{"compound": "hydrogen-terminated silicon (100)-(2×1) with singly capped dimer atoms, modified by adding 1.7 × 10¹⁴ cm⁻² of HF", "system": "recoil ejection of F from the surface, PKA: F with 1 F–Si bond to the surface, depth from topmost atom: 0.13 Å, direction: outward normal, cell: 1.18 nm², temperature: 0 K", "method": "PBEsol on r2SCAN geometries", "remark": "the same calculation in r2SCAN missed its lab check on differences between elements' cohesive energies", "ΔE for removal of neutral F to infinity (all atoms frozen) [eV]": 6.61}
{"compound": "zinc-blende ZnS(110), with one H2S for each top Zn, a third of them split into SH and H", "system": "Cl atom (in ClMoO2; bonded to Mo) of the adsorbed product of the step S-H* + MoO2Cl2 → S-MoO2Cl* + HCl, 0.82 nm⁻² coverage", "method": "r2SCAN ΔSCF on r2SCAN+rVV10 geometries", "remark": "not checked against measurements; the surface is metastable, as it has a lower form; the product may have lower forms", "Cl 2p3/2 binding energy shift relative to Cl bonded to Mo in gas-phase MoO2Cl2 [eV]": -2.37, "initial-state component of the Cl 2p3/2 binding energy shift with respect to Cl bound to Mo in gaseous MoO2Cl2 [eV]": -0.93, "final-state term of ΔBE(Cl 2p3/2) vs. gas-phase MoO2Cl2 (reference Cl bonded to Mo) [eV]": -1.44}
{"compound": "PtCu3", "space_group": "Pm-3m", "method": "RPBE + Boltzmann transport", "remark": "the same calculation in r2SCAN missed its lab check", "phonon-limited electrical resistivity at 295 K [μΩ cm]": 3.56, "phonon-limited electrical resistivity at 373 K [μΩ cm]": 4.51, "phonon-limited electrical resistivity at 673 K [μΩ cm]": 8.10}
{"compound": "gaseous [NbCl5]2", "system": "name: niobium pentachloride dimer", "method": "ωB97X-D3(BJ)", "Nb-Nb internuclear distance [Å]": 3.930, "d_min(Nb–Cl) [Å]": 2.245}
{"compound": "Si2N2O", "space_group": "Cmc21", "system": "B on Si's site next to O on N's site, charge 0", "method": "r2SCAN", "remark": "such values missed their lab check", "initial-state chemical shift of the oxygen 1s binding energy for one atom 3.4 Å from the centre of the defect, referenced to the perfect lattice [eV]": 0.10, "N 1s binding-energy shift from the defect-free crystal in the initial-state approximation (average of 2 atoms 3.6 Å from the defect center) [eV]": 0.02, "initial-state chemical shift of the oxygen 1s binding energy for one atom 3.6 Å from the centre of the defect, referenced to the perfect lattice [eV]": 0.05}
{"compound": "a single Ru adatom on Ta(110) under 1.5% of biaxial tension", "method": "transition-state theory on RPBE with r2SCAN+rVV10's prefactor", "remark": "not checked against measurements", "hopping rate per path in the easiest direction at 25 °C [s⁻¹]": 7.8, "hopping rate per path in the easiest direction at 100 °C [s⁻¹]": 1500, "hopping rate per path in the easiest direction at 250 °C [s⁻¹]": 570000, "hopping rate per path in the easiest direction at 400 °C [s⁻¹]": 1.6e+07}
{"compound": "cubic diamond (C)", "system": "substitutional Cl, charge +2, spin 1/2, about C3v symmetry, nucleus: C with 4 C at 1.48 to 1.55 Å, 1.48 Å from the atom with the most spin, mean of 3 alike", "method": "DD-PBE0 on HSE06 geometries", "isotropic HFCC for ¹³C [MHz]": -18.9, "anisotropic ¹³C HFC A_aniso (A∥ = A_iso + 2A_aniso) [MHz]": 0.97, "integrated spin magnetization in the atom's Voronoi volume [electrons]": -0.003}
{"compound": "the gas-phase dissociation TaCl4(OPh)⁺ → TaCl4⁺ + OPh", "method": "ωB97M-V//ωB97X-D3(BJ)", "remark": "not checked against measurements", "energy of dissociation at 0 K [eV]": 2.06}